Calculated properties

Formula	Symmetry	Case	Functional	Plasma energy of the conductivity under 0.5 eV by DMFT [eV]
Ni4ScIn6SnO16	No. 10	double counting: following, bands: r2scan, kelvin: 600, wavelength: 5000	r²SCAN+DMFT at 600 K with no U on the anions, paramagnetic, from the conductivity under 0.5 eV	2.25
LiMn3Te4	No. 221	double counting: fixed, bands: r2scan, kelvin: 600, wavelength: 5000	r²SCAN+DMFT at 600 K with no U on the anions and a fixed double counting, paramagnetic, from the conductivity under 0.5 eV	2.61
Co3Mn3Ge2Te4	No. 187	double counting: fixed, bands: r2scan, kelvin: 600, wavelength: 5000	r²SCAN+DMFT at 600 K with no U on the anions and a fixed double counting, paramagnetic, from the conductivity under 0.5 eV	3.20
K3Co4As4	I-43m	double counting: fixed, bands: r2scan, kelvin: 600, wavelength: 5000	r²SCAN+DMFT at 600 K with no U on the anions and a fixed double counting, paramagnetic, from the conductivity under 0.5 eV	2.97
Sc3Ti4N8	No. 166	double counting: following, bands: r2scan, kelvin: 600, wavelength: 5000	r²SCAN+DMFT at 600 K with no U on the anions, paramagnetic, from the conductivity under 0.5 eV	3.49
Mn2NH	No. 166	j: 1.1, double counting: fixed, bands: r2scan, kelvin: 600, wavelength: 5000	r²SCAN+DMFT at 600 K with J = 1.1 eV, no U on the anions and a fixed double counting, paramagnetic, from the conductivity under 0.5 eV	2.93
Ti2N2F	No. 12	-	r²SCAN+DMFT at 600 K with no U on the anions, paramagnetic, from the conductivity under 0.5 eV	3.41
Co6AlGe	No. 123	-	r²SCAN+DMFT at 600 K with a fixed double counting, paramagnetic, from the conductivity under 0.5 eV	3.80